DFT results

compound	symmetry	functional	lowest Γ-point phonon frequency excluding acoustic modes (imaginary reported as negative) [cm^-1]
Ti2N (dititanium nitride)	P-31m	DFT (PBEsol)	174.7
Sn2ZrF8	C2/m	rVV10	61.76
TiNb2V	F-43m	DFT (PBEsol)	112.0
KN3 (potassium azide)	R-3m	optB88-vdW	131.7
Mg4In5Ga	P4/mmm	PET-OMat-S (machine-learned potential)	12.89
PtAg2Cu3	Pmmm	DFT (PBEsol)	63.86
Sr3As2 (strontium arsenide)	P-3m1	DFT (PBEsol)	89.67
Cd4SnS3Te2	R3m	DFT (PBEsol)	36.60
AgCu4Al3	P3m1	EAM (force field)	34.02
BaIrGa2	R-3m	DFT (PBEsol)	62.25
MgCdSSe	P4/mmm	PET-OMAD-S (machine-learned potential)	62.03
In3GaSe3S	Pm	rVV10	37.13
Sc6Ru5Sn	Immm	PET-OMat-S (machine-learned potential)	86.22
Nb5In2	C2/m	MACE-MPA-0 (machine-learned potential)	73.35
W2Al	P-3m1	DFT (PBEsol)	151.6
CoNi5	P-6m2	MEAM (force field)	76.76